Computed values

The reaction Al(C2H5)* + F* + C2H6(g) → Al(C2H5)2* + HF(g) at a top Al atom (originally bonded to 3 F and 3 O) on fluorinated α-Al<sub>2</sub>O<sub>3</sub> (0001) surface with an F coverage of 10.2 nm⁻² (1.37 nm² cell of a rebuilt version of the surface) was studied in r²SCAN+rVV10 (remark: not checked against measurements; a state may be metastable; the starting site has a lower form; the surface has many rebuilt forms, and lower ones may exist), where its ΔE<sub>rxn</sub> for the ligand-uptake step equals 3.07 eV.

The reaction Al* + NMe3(g) → Al(NMe3)* at the added Al atom (originally bonded to 5 F) on α-AlF3(01-12) with one added AlF3 unit (1.92 nm² cell) was studied in RPBE//r²SCAN+rVV10 (remark: not checked against measurements; a state may be metastable), where its ΔE<sub>rxn</sub> for the ligand-uptake step equals -0.79 eV.

Within r²SCAN+rVV10, the reaction Zn* + F* + CH3COOH(g) → Zn(CH3COO)* + HF(g) at a top Zn atom (originally bonded to 4 F and 1 O) on fluorinated ZnO(10-10) in the wurtzite structure, 11.9×10¹⁴ F/cm² (surface area of 1.34 nm² per cell) (remark: not checked against measurements; the surface is metastable, as it has a lower form) is found to have a ΔE<sub>rxn</sub> for the ligand-uptake step of -0.44 eV.

Within HSE06-D3(BJ)//r²SCAN+rVV10, the reaction HfI* + Cl* + HI(g) → HfI2* + HCl(g) at a top Hf atom (originally bonded to 4 O and 3 Cl) on chlorinated m-HfO<sub>2</sub>(-111), Cl areal density 9.2 × 10¹⁴ cm⁻² (surface area of 1.31 nm² per cell) (remark: not checked against measurements; includes the strain of a crowded layer; may include a rearrangement of the surface) is found to have a ΔE<sub>rxn</sub> for the ligand-uptake step of 0.04 eV.

Within HSE06-D3(BJ)//r²SCAN+rVV10, the reaction Ga(tfac)2* + Htfac(g) → Ga(tfac)3* + H* (on O) (tfac = trifluoroacetylacetonate) at a top Ga atom (originally bonded to 3 O) on clean β-Ga<sub>2</sub>O<sub>3</sub>(010) (surface area of 1.37 nm² per cell) (remark: not checked against measurements; a state may be metastable; crowded by its periodic images; the surface is metastable, as it has a lower form) is found to have a ΔE<sub>rxn</sub> for the ligand-uptake step of -2.05 eV.

The reaction Hf(acac)3* + F* + Hacac(g) → Hf(acac)4* + HF(g) at a top Hf atom (originally bonded to 6 F) on HfF<sub>4</sub> (100) (surface area of 1.52 nm² per cell) was studied in ωB97M-V//r²SCAN+rVV10 (remark: not checked against measurements; a state may be metastable; crowded by its periodic images), where its ΔE<sub>rxn</sub> for the ligand-uptake step equals 0.68 eV.

The reaction La(CH3)* + F* + Al(CH3)3(g) → La(CH3)2* + AlF(CH3)2(g) at a top La atom (originally bonded to 9 F) on LaF<sub>3</sub> (0001) (surface area of 1.33 nm² per cell) was studied in RPBE//r²SCAN+rVV10 (remark: not checked against measurements), where its ΔE<sub>rxn</sub> for the ligand-uptake step equals 1.08 eV.

Within ωB97M-V//r²SCAN+rVV10, the reaction GaCl* + F* + HCl(g) → GaCl2* + HF(g) at a top Ga atom (originally bonded to 5 F) on GaF3(01-12) at its fivefold site (2.01 nm² cell) (remark: not checked against measurements; a state may be metastable) is found to have a ΔE<sub>rxn</sub> for the ligand-uptake step of 0.24 eV.

Within RPBE//r²SCAN+rVV10, the reaction Zr* + F* + Hacac(g) → Zr(acac)* + HF(g) at a top Zr atom (originally bonded to 6 F) on a-ZrF<sub>4</sub> (surface area of 1.39 nm² per cell) (remark: not checked against measurements; one site of one small amorphous model) is found to have a ΔE<sub>rxn</sub> for the ligand-uptake step of 0.31 eV.

The reaction Zr* + F* + Zn(C2H5)2(g) → Zr(C2H5)* + ZnF(C2H5)(g) at a top Zr atom (originally bonded to already come out onto the surface, 6.4 Å from its site, and has 6 F) on m-ZrO<sub>2</sub>(-111) fluorinated to 18.0 F per nm² (1.33 nm² cell of a rebuilt version of the surface) was studied in rev-vdW-DF2//r²SCAN+rVV10 (remark: not checked against measurements; includes a rearrangement of the surface; the surface has many rebuilt forms, and lower ones may exist; the surface is metastable, as it has a lower form), where its ΔE<sub>rxn</sub> for the ligand-uptake step equals 1.41 eV.

Within RPBE//r²SCAN+rVV10, the reaction Ga* + F* + Hhfac(g) → Ga(hfac)* + HF(g) at a top Ga atom (originally bonded to 3 N and 3 F) on GaN(0001), with three F for every four top Ga atoms (surface area of 1.40 nm² per cell) (remark: not checked against measurements; the polar slab has an unscreened field) is found to have a ΔE<sub>rxn</sub> for the ligand-uptake step of 0.07 eV.

The reaction In(acac)* + Hacac(g) → In(acac)2* + H* (on O) at a top In atom (originally bonded to 5 O) on pristine bixbyite In<sub>2</sub>O<sub>3</sub>(111) surface (surface area of 1.78 nm² per cell) was studied in r²SCAN+rVV10 (remark: not checked against measurements; a state may be metastable), where its ΔE<sub>rxn</sub> for the ligand-uptake step equals -1.19 eV.

Within RPBE//r²SCAN+rVV10, the reaction Hf* + F* + Si(CH3)3(OCH3)(g) → Hf(OCH3)* + SiF(CH3)3(g) at a top Hf atom (originally bonded to 6 F) on a-HfF<sub>4</sub> (surface area of 1.39 nm² per cell) (remark: not checked against measurements; one site of one small amorphous model) is found to have a ΔE<sub>rxn</sub> for the ligand-uptake step of -0.37 eV.

Within ωB97M-V//r²SCAN+rVV10, the reaction Li* + F* + HBr(g) → LiBr* + HF(g) at a top Li atom (originally bonded to 5 F) on LiF(100) (1.18 nm² cell) (remark: not checked against measurements) is found to have a ΔE<sub>rxn</sub> for the ligand-uptake step of 0.28 eV.